{"formula": "aqueous cleavage of the Si-H bond of Si(OSiH3)3-H (a cluster model of silicon's native oxide) by water (helped by ethylenediamine)", "case": "1 M etchant, 3 more waters treated explicitly, associative channel", "xc": "r2SCAN-D4/SMD//B3LYP-D4", "remark": "this method missed its lab check", "maximum Gibbs energy rise from the reactants or any minimum to a later transition state at 25 °C [kJ mol⁻¹]": 45.4, "log10 of the reaction rate per bond in 1/s from the Eyring equation at 25 °C with 1 M etchant": 4.8}
{"formula": "fcc Ir(111)/bcc W(110)/fcc Ir(111) sandwich with 2 atomic layers of W", "case": "written from the bottom layer up, lattice-matched with 15:14:15 surface cells, strains up to 1.8%, close-packed rows misoriented by 11° at the lower interface and 11° at the upper, upper lead a twin of the lower", "xc": "PBEsol + Landauer transport", "remark": "the same calculation in r2SCAN missed its lab check on sharp joins of pure metals; an idealized interface", "specific resistance (resistance × area) [fΩ m²]": 1.36, "mean probability of electron backscattering at the interface [%]": 72.1, "Landauer conductance per unit area [×10¹⁵ S/m²]": 0.5296}
{"formula": "Sb adatom on bare AlN(101̄0)", "case": "non-reacted adsorption configuration", "xc": "HSE06+D3(BJ)//r2SCAN+rVV10", "remark": "the same calculation in r2SCAN+rVV10 missed its lab check", "adsorption energy relative to the isolated gas-phase atom (positive = exothermic) [eV]": 2.54}
{"formula": "fluorinated rutile GeO2(110), with 5.6 terminal F and 5.6 bridging F per nm²", "case": "etch step *GeF2 + HF(g) → *GeF2-F + H (on 1 O) (HF splitting its H-F bond), at a site with one Ge that starts bonded to O at 1.84, O at 1.84, O at 1.86, O at 1.86, F at 1.92 and F at 1.92 Å, 1.07 nm² cell", "xc": "r2SCAN+rVV10", "remark": "other bonds change too; sensitive to the slab's thickness; charges from the smooth valence density", "AIM atomic charge of the reacting Ge at the TS geometry [e]": 2.57, "AIM atomic charge of the reacting O at the TS geometry [e]": -1.29, "AIM atomic charge of the reacting F at the TS geometry [e]": -0.66, "AIM atomic charge of the reacting H at the TS geometry [e]": 0.70}
{"formula": "unsupported (101) nanosheet comprising 5 cationic layers of t-ZrO₂ (P42/nmc)", "case": "indexing cell 3.6 Å × 3.6 Å × 5.2 Å, NH₃ uptake of 1 per 45 Å² per side", "xc": "r2SCAN+rVV10", "remark": "not checked against measurements", "surface stress along the 7.19 Å cell edge (tensile positive) [N/m]": 3.43, "in-plane surface stress normal to the 7.19 Å lattice vector (positive = tensile) [N/m]": 2.96, "surface shear stress magnitude along the 7.19 Å cell vector [N/m]": 1.62}
{"formula": "wurtzite AlN with La on 16.7% of the cation sites, with the dopants filling adjacent basal planes in turn", "case": "stress-free, Al40La8N48 cell, single domain", "xc": "r2SCAN+rVV10", "remark": "this method missed its lab check; uncertain, as one strain is very soft", "piezoelectric charge coefficient (d33) [pm/V]": 6.9, "piezoelectric charge coefficient (d31) [pm/V]": -3.0, "piezoelectric charge coefficient (d15) [pm/V]": -47.4}
{"formula": "the gas-phase dissociative electron attachment e⁻ + SnBrI3 → SnI3 + Br⁻", "xc": "B2GP-PLYP-D3(BJ)//ωB97X-D3(BJ)", "remark": "not checked against measurements", "minimum energy thermochemically required for the reaction at 0 K [eV]": -0.39}
{"formula": "rearranged form of fluorinated β-Ga2O3(010), with terminal F and bridging F, after adsorbing 4.4 HF per nm²", "case": "removal of one surface atom as H2O(g), 1.37 nm² cell", "xc": "RPBE//r2SCAN+rVV10", "remark": "not checked against measurements; a rebuilt layer, which a real surface needn't reach; an upper bound", "energy of removal at the most favourable site found, using surface ligands where any are needed [eV]": 1.03}
{"formula": "Ir/1H-WS₂ monolayer with one upper-face S monovacancy (one Ir atom, no substrate)", "case": "adsorption site on approach from below", "xc": "r2SCAN+rVV10", "remark": "this method missed its lab check", "out-of-plane position relative to the sheet center plane [Å]": -2.65}
{"formula": "pristine NiAl(110)", "case": "surface Ni atom (bonded to 6 Al and 4 Ni, and to C of the adsorbate; level with the adsorbate-free surface's top heavy atom) beside reacted Cr(CO)6 (split into C5CrO5 (on Al and Ni) and CO (on Ni)), coverage = 1.08/nm2", "xc": "PBEsol ΔSCF on r2SCAN+rVV10 geometries", "remark": "its lab check passed, but had no case like this; other products may be lower", "Ni 2p3/2 core-level binding energy relative to EF (calibrated against one experimental peak) [eV]": 853.74, "Ni 2p3/2 core-level shift with respect to the substrate line [eV]": 0.87}
{"formula": "gaseous Ru(Me-amd)2⁺", "case": "doublet, cation of: bis(N,N'-dimethylacetamidinato)ruthenium", "xc": "PBE0-D3(BJ)//ωB97X-D3(BJ)", "remark": "a ground state's spin is unsure", "electronic energy of the S = 3/2 state relative to the S = 1/2 state [eV]": -0.07}
{"formula": "gas-phase reaction BF2Cl → BF2 + Cl", "xc": "ωB97M(2)//PBE0-D3(BJ)", "remark": "not checked against measurements", "bond dissociation enthalpy (BDE) at 298 K [kJ mol⁻¹]": 510.0}
{"formula": "α-cristobalite SiO₂(101) surface with 4.9 single silanol groups per nm²", "case": "Hf atom (in HHfI2S; bonded to S and 2 I, and to 2 O of the surface) of the adsorbed product of the step O-HfI3* + H2S → O-HfI2(SH)* + HI (earlier: HfI4 binds at O-H and loses I as HI), coverage = 0.61/nm2", "xc": "HSE06 ΔSCF on r2SCAN+rVV10 geometries", "remark": "not checked against measurements; the product may have lower forms; less sure for a transition metal in a compound", "EB(Hf 4f7/2) − EB(Hf 4f7/2 of Hf bonded to 4 I in gas-phase HfI₄) [eV]": -0.57}
{"formula": "bare wurtzite ZnO(10-10)", "case": "O atom (in ClMoO2; bonded to Mo, and to Zn of the surface) of the adsorbed product of the step MoO2Cl2 → MoO2Cl* + Cl*, coverage 0.75 per nm²", "xc": "r2SCAN+rVV10", "remark": "the product may have lower forms", "interatomic distance between bonded O and Mo atoms [Å]": 1.75, "adsorbate–surface O–Zn bond length [Å]": 1.99, "height above the topmost non-hydrogen atom of the adsorbate-free surface [Å]": 1.6}
{"formula": "Al(CH₃)I₂(ads) on Al₃Sc(111) with Al/Sc termination", "xc": "rev-vdW-DF2", "ΔE_ZPE upon adsorption [eV]": 0.01, "net Bader charge of the adsorbate [e]": -0.83, "work function change upon adsorption at one adsorbate per 1.16 nm² [eV]": 0.08, "maximum harmonic vibrational wavenumber of the adsorbate [cm⁻¹]": 3019}
{"formula": "gas-phase ion-pair formation e⁻ + TiCl(NMe2) → TiCl⁺ + NMe2⁻ + e⁻", "xc": "PBE0-D3(BJ)//ωB97X-D3(BJ)", "remark": "not checked against measurements", "minimum energy thermochemically required for the reaction at 0 K [eV]": 10.13}
{"formula": "gas-phase oxidative addition of CH₃OH to Ru(CO)₄ to form RuH(CH₃O)(CO)₄", "xc": "CCSD(T)//ωB97X-D3(BJ)", "remark": "the same calculation in ωB97M-V missed its lab check on transition metals' reaction enthalpies", "ΔH_rxn at 298 K [kJ mol⁻¹]": -39.4}
{"formula": "an adlayer of atomic H on Cu(111)", "case": "0.9 nm² cell", "xc": "RPBE//rev-vdW-DF2", "remark": "at best metastable in rev-vdW-DF2", "E_form per adsorbate (mean, 20.0 nm⁻², H₂(g) reference) [eV]": 0.18, "E_form per adsorbate (mean, 22.2 nm⁻², H₂(g) reference) [eV]": 0.29}
{"formula": "gas-phase ion-pair formation e⁻ + Sn(nBu)Cl3 → SnCl3⁻ + nBu⁺ (rearranged) + e⁻", "xc": "B2GP-PLYP-D3(BJ)//ωB97X-D3(BJ)", "remark": "not checked against measurements", "minimum energy thermochemically required for the reaction at 0 K [eV]": 5.77}
{"formula": "antipolar orthorhombic (Pbca) ZrO2 with Ce on 18.8% of the cation sites", "case": "stress-free, one quasi-random Zr26Ce6O64 cell", "xc": "r2SCAN+rVV10", "smallest of the three pseudocubic lattice parameters [Å]": 5.126, "pseudocubic lattice parameter bpc, with apc ≤ bpc ≤ cpc [Å]": 5.162, "largest of the three pseudocubic cell lengths [Å]": 5.307}
{"formula": "Pt_5 cluster on graphene", "case": "energetically preferred flat adsorption geometry", "xc": "r2SCAN+rVV10", "remark": "the flat form may be barely stable, or a saddle", "shortest intracluster Pt–Pt distance [Å]": 2.49, "distance to the nearest surface C atom [Å]": 2.19, "Bader net charge on the supported cluster (positive = electron-deficient) [e]": 0.12, "sum of the Hirshfeld spin moments of the cluster atoms [Bohr magnetons]": 0.0, "metal–support adhesion energy of the whole cluster, with the free cluster held in its adsorbed shape (positive if bound) [eV]": 1.34}
{"formula": "Si(111), with one H on each top Si atom", "case": "reaction Si-H* + InMe3 → Si-InMe2* + CH4 (ligand exchange on a hydrogen-ended surface), 1.15 nm² cell", "xc": "HSE06-D3(BJ)//r2SCAN+rVV10", "remark": "its k-points omit Γ, so the gap may be too wide", "E_LUMO of the reacted slab vs. vacuum (any gas-phase product removed) [eV]": -3.23}
{"formula": "initially clean amorphous InGaZnO₄ with 6.0 O atoms per nm² replaced by S", "case": "1.16 nm² surface cell", "xc": "r2SCAN+rVV10", "remark": "a rebuilt layer, which a real surface needn't reach; one patch of a glass that a learned potential made", "mean Bader charge before modification of surface Ga bonded to 1 S of the added atoms [e]": 1.93, "mean net atomic charge (Bader) after modification, surface Ga with 1 added S neighbours [e]": 1.77, "dbb(Ga–O), mean over intact back bonds, before modification, surface Ga bonded to 1 added S [Å]": 1.868, "post-modification average Ga–O back-bond distance (unbroken bonds) at surface Ga sites with 1 added S [Å]": 1.861}
{"formula": "BN dissociation step (BN* → B* + N*) on IrSi(011) with Si termination in the b < a < c setting", "xc": "RPBE//rev-vdW-DF2", "remark": "not checked against measurements", "reaction energy relative to isolated adsorbed species, without coadsorbate interactions [eV]": 2.16}
{"formula": "gas-phase ion-pair formation e⁻ + AlMe2(nPr) → AlMe2⁺ + nPr⁻ + e⁻", "xc": "PBE0-D3(BJ)//ωB97X-D3(BJ)", "remark": "not checked against measurements", "minimum energy thermochemically required for the reaction at 0 K [eV]": 9.53}
{"formula": "reactant complex of the gas-phase ligand exchange Ir(Me-amd)(CO)2 + BH3 → IrH(CO)2 + BH2N(C(CH3)(NCH3))(CH3)", "case": "singlet; Me-amd: N,N'-dimethylacetamidinate", "xc": "ωB97M-V//ωB97X-D3(BJ)", "remark": "not checked against measurements", "enthalpy at 298 K with respect to the infinitely separated reactants [kJ mol⁻¹]": -109.9}
{"formula": "CuAl2", "sg": "I4/mcm", "case": "neutral Al vacancy, rich limits set by the pure elements or spontaneous vacancies, ignoring other compounds", "xc": "PBEsol on r2SCAN geometries", "remark": "not checked against measurements", "E_f (Cu-rich) [eV]": 1.24, "E_f (Al-rich) [eV]": 1.50}
{"formula": "a-InZnO (In:Zn = 1:5)", "case": "O atom (bonded to 4 Zn at 1.93 to 2.07 Å), melt-quench model no. 2, without defects", "xc": "DFT-r2SCAN", "remark": "such values missed their lab check; a learned potential made the glass", "¹⁷O quadrupolar coupling constant C_Q [MHz]": -1.39, "asymmetry ηQ of the quadrupole coupling tensor": 0.70}
{"formula": "a-Si₃N₄ slab terminated by NH₂ (4.3 nm⁻²) and NH (4.3 nm⁻²)", "case": "H2O adsorbed on a full inhibitor layer of acetylacetone (enol) (bound by Hacac + NH2* → C5H7O2* + NH3; 3.4 per nm²), 1.16 nm² supercell", "xc": "r2SCAN+rVV10", "remark": "one patch of a glass that a learned potential made; the slab has a lower form", "change in the cell's dipole moment on adsorption (positive if its positive end points outward) [e Å]": -0.27, "zero-point energy correction to the adsorption energy [eV]": 0.08, "adsorption entropy from harmonic vibrational frequencies at 250 °C and 1 bar [J/(mol K)]": -130}
{"formula": "otherwise clean GaN(101̄0) surface", "case": "reaction H* + H* → H2(g) (recombinative desorption) at two bonded surface atoms (Al-H and N-H), 1.32 nm² surface cell", "xc": "r2SCAN+rVV10", "change in activation barrier due to zero-point energy [eV]": -0.12, "ZPE(separated products) − ZPE(initial state) [eV]": -0.23}
{"formula": "perfect crystal of fcc Ir", "case": "pulled normal to (113) at 0 K with the lateral lattice held and no shear, in its smallest cell, which allows no slip", "xc": "DFT-r2SCAN", "remark": "not checked against measurements", "maximum normal stress in a first-principles tensile test [GPa]": 51.9}
{"formula": "β-silicon carbide", "case": "interstitial Cu atom, BTE-RTA, T = 300 K, q = +1, n_def = 1e20 cm⁻³, carrier-phonon scattering not included", "xc": "r2SCAN + T-matrix and Boltzmann transport", "remark": "this method missed its lab check on dopants that give free carriers; the defect's scattering is probably a little low; may not be converged in the phonon mesh", "frequency below which phonons contribute 50% of κL [THz]": 2.3, "mean free path below which phonons carry 50% of the heat [nm]": 1400}